GdRu₄Sn₆ (space group I4̄2m) / r2SCAN / magnetic moment 0.00 μB/atom
AgV₂(P₂O₇)₂ (space group P1̄) / r2SCAN+U / magnetic moment 0.14 μB/atom